Computed values

orthorhombic Sr$_2$AuAl (Amm2) by HSEsol (remark: without LO-TO splitting) => highest zone-center phonon frequency 280 cm-1
VCu8 (I4/mmm) by rSCAN => net magnetic moment 0.3 μB/atom
Mg3TiRh4 (P4/mmm), +1.2% uniaxial strain along [001] by r2SCAN meta-GGA => mean transverse strain -0.364 %
tetragonal TiNbS (P4/nmm) by HSE06+D3(BJ) => computed band gap 0.0 eV
tetragonal ZrVCu$_2$Si$_4$ (P4mm) by HSE12s => computed band gap 0.0 eV
Mg2ScPd3 (P4/mmm) by BEEF-vdW => volume 17 Å³/atom
rhombohedral CaSnC$_2$O$_6$ (R-3), biaxially strained by +3% in the (0001) plane, cell otherwise fixed by r2SCAN meta-GGA => computed smallest direct gap 4.133 eV
tetragonal Zr$_2$MnFeIr$_2$Al$_2$ (P-4m2) by rVV10 (remark: without LO-TO splitting) => highest zone-center phonon frequency 326 cm-1
cubic VWMoMn (P-43m) by MACE-MPA-0 (machine-learned potential) => volume 14 Å³/atom
NaMgBiI6 (P312) by DFT (PBEsol) => volume 39 Å³/atom
KNiO6I (P312), -1.2% uniaxial strain along [0001] by HSE06 hybrid DFT => onset of strong absorption (10 per μm) 3.289 eV, reflectance at 589 nm 13.21 %, refractive index at 589 nm 2.142, extinction coefficient at 589 nm 0.000, refractive index at 193 nm 1.538, extinction coefficient at 193 nm 1.114
cubic LiYNiSn (F-43m) by PET-OMat-S (machine-learned potential) => lowest optical phonon at the zone centre (negative if imaginary) 140.7 cm⁻¹